HSE06+D3 run on HfSnSSe3 in P3m1 finished: cell volume per atom = 25.2 Å³ per atom
WC run on Pd3MgCu2 in P-3m1 finished: cell volume per atom = 14.1 Å³ per atom
r²SCAN run on K3F2Br in Immm, uniaxial [100] strain of +4.5% finished: cell volume per atom = 25.7 Å³ per atom
LDA run on Ta2Si in P-3m1, -3% (10-10) biaxial strain finished: cell volume per atom = 16.5 Å³ per atom